We ran r2SCAN meta-GGA on a single arsenic vacancy near the interface of fully strained Al0.25Ga0.75As on (001)-oriented GaAs (2.1 Å into the Al0.25Ga0.75As from interface 1, at a site bonded to 1 Al + 3 Ga, Fermi level at the VBM of GaAs, against grey As) (remark: one site in one model; not converged with the cell's size; not checked against measurements) and found that its formation energy (q = -1) is 4.23 eV, its formation energy (q = -2) is 5.07 eV and its formation energy (q = -3) is 5.90 eV.

We ran DD-PBE0 on HSE06 geometries on Ge on Al's site next to interstitial H in wurtzite AlN in P63mc (charge -1, spin 1/2, about Cs symmetry, nucleus: Al with 4 N at 1.85 to 1.90 Å, 3.18 Å from the atom with the most spin) (remark: this charge is never the stable one; the isotropic part lacks core polarization) and found that its a_iso(²⁷Al) is -5.92 MHz and its ²⁷Al dipolar hyperfine coupling b (A∥ = a_iso + 2b) is -0.30 MHz.

When Y on La's site in hexagonal La2O3 in P-3m1 (charge -1, spin 1/2, about Cs symmetry, nucleus: Y with 7 O at 2.22 to 2.95 Å, part of the defect, 5.22 Å from the atom with the most spin) is calculated with HSE06 hybrid DFT (remark: hardly checked against measurements for such a metal; the defect's images may have set the spin's place; the isotropic part lacks core polarization), the ⁸⁹Y principal hyperfine coupling constant (smallest in magnitude) is -0.36 MHz, the ⁸⁹Y HFC principal value (middle in magnitude) is 2.05 MHz and the ⁸⁹Y HFC principal value (largest in magnitude) is 2.36 MHz.

We ran HSE06 hybrid DFT on S on P's site next to a vacancy of Ga in zinc-blende GaP in F-43m (charge 0, spin 1, about C3v symmetry, nucleus: P with 4 Ga at 2.36 to 2.37 Å, 3.91 Å from the atom with the most spin, mean of 3 alike) (remark: the isotropic part lacks core polarization) and found that its smallest-magnitude principal value of the ³¹P hyperfine tensor is 4.04 MHz, its ³¹P principal hyperfine coupling constant (intermediate in magnitude) is 4.28 MHz and its ³¹P principal hyperfine coupling constant (largest in magnitude) is 22.8 MHz.